Simulation summary

Compound; Case; Functional; Remark; ΔE‡ for motion of the undefected domain wall, same area of wall [eV]
Y in place of Hf at the 180° domain wall on (010) in polar orthorhombic (Pca21) HfO2; with the tetragonal pattern kept and the polar layers in register, at -1% biaxial strain across the polar axis, charge -1, defect at (0, 0, 0) of the non-polar parent's cell, one defect per 53 Å² of wall, wall moving with oxygen staying in its cation tetrahedron; r²SCAN on r²SCAN+rVV10 geometries; not checked against measurements; 0.235
interstitial proton attached to O at the 180° domain wall lying in the (100) plane of the polar o-phase (Pca2₁) of HfO2; tetragonal motif maintained across the boundary, polar layers not offset, defect with charge +1 at (0.25, 0.25, 0.25) in the paraelectric parent cell, O site in 4-fold coordination, 51 Å² of boundary per defect, boundary motion via O ions shifting inside their own cation tetrahedra; HSE06 on r²SCAN+rVV10 geometries; "not checked against measurements; depends on the cell's width"; 0.337
Hf_Al at the 180° domain wall parallel to (11-20) in hexagonal wurtzite AlN; a-plane (armchair) inversion domain boundary, q = +1, one defect in every 107 Å² of boundary, no bowing during motion; r²SCAN on r²SCAN+rVV10 geometries; not checked against measurements; 2.048
Mg_Al at the 180° domain wall parallel to (21-30) in hexagonal wurtzite AlN; IDB*-type domain wall, kink period 2½ cells, stepping by propagation of existing kinks, biaxially strained +2% normal to the polar direction, charge -1, one defect for every 82 Å² of wall; HSE06 on r²SCAN+rVV10 geometries; not checked against measurements; 0.824
H-for-O substitution at the (010)-plane 180° ferroelectric domain wall in o-phase (Pca2_1) Hf0.5Zr0.5O2; tetragonal distortion in phase across the boundary, polar layers not offset, cation planes alternating along the c axis, net charge +1, defect at nonpolar parent coordinates (0.25, 0.75, 0.25), O site of coordination number 3, 53 Å² of boundary per defect, boundary motion with O confined to its cation tetrahedron; r²SCAN on r²SCAN+rVV10 geometries; not checked against measurements; 0.158
O vacancy at the 180° domain wall on (100) in tetragonal PbTiO3; a and b locked to those of SrTiO3, defect with q = +2 at (0, 0.5, 0.5) (non-polar parent cell, fractional), A_wall = 65 Å² per defect, flat-wall switching path; PBEsol on r²SCAN+rVV10 geometries; not checked against measurements; 0.317
Zr-for-Hf substitution at the (100)-plane 180° ferroelectric domain wall in o-phase (Pca2_1) Hf0.5Zr0.5O2; tetragonal pattern unchanged across the wall, polar layers unshifted, cations ordered in alternating planes ⊥ c, charge q = 0, defect position (0, 0, 0) in nonpolar parent-cell coordinates, wall area 51 Å²/defect, non-crossing wall motion (each O stays in its own cation tetrahedron); r²SCAN+rVV10; "not checked against measurements; depends on the cell's width"; 0.281
Y-for-Hf substitution at the (100)-plane 180° ferroelectric domain wall in o-phase (Pca2_1) Hf0.5Zr0.5O2; tetragonal pattern unchanged across the wall, polar layers unshifted, cations ordered in alternating planes ⊥ c, charge q = -1, defect position (0, 0, 0) in nonpolar parent-cell coordinates, wall area 51 Å²/defect, non-crossing wall motion (each O stays in its own cation tetrahedron); LDA on r²SCAN+rVV10 geometries; "not checked against measurements; depends on the cell's width"; 0.293
polar orthorhombic Pca2₁ Hf0.5Zr0.5O2 with Al on an Hf site paired with a vacant O site at the 180° domain wall on (100); with the tetragonal pattern reversed and the polar layers in register, cations ordered in planes that alternate along c, charge +1, defect at (0, 0, 0) and (0.25, -0.25, 0.25) of the non-polar parent's cell, 3-fold O site, one defect per 51 Å² of wall, wall moving with oxygen crossing the cation plane; HSE06 on r²SCAN+rVV10 geometries; not checked against measurements; 0.106
polar orthorhombic Pca2₁ Hf0.5Zr0.5O2 with La on an Hf site paired with a vacant O site at the 180° domain wall on (010); sign change of the tetragonal order parameter at a locally Pbca wall, polar sheets in register, layer-by-layer cation order along c, charge +1 defect at (x, y, z) = (0, 0, 0) and (0.25, -0.25, 0.25) of the nonpolar parent cell, 3-fold O site, one such defect every 53 Å² of wall, O crosses the metal plane during wall migration; r²SCAN on r²SCAN+rVV10 geometries; not checked against measurements; 0.774
Si-for-Hf substitution at the (010)-plane 180° ferroelectric domain wall in o-phase (Pca2_1) HfO2; with the tetragonal pattern reversed and the polar layers in register, which is locally Pbca, at +1% biaxial strain across the polar axis, charge 0, defect at (0, 0, 0) of the non-polar parent's cell, one defect per 53 Å² of wall, wall moving with oxygen crossing the cation plane; r²SCAN+rVV10; not checked against measurements; 0.860
Zr_Al at the 180° domain wall parallel to (10-10) in hexagonal wurtzite AlN; inversion domain boundary of zigzag IDB* type, charge state +1, wall area per defect 185 Å², wall advancing as a flat plane; HSE06 on r²SCAN+rVV10 geometries; not checked against measurements; 5.947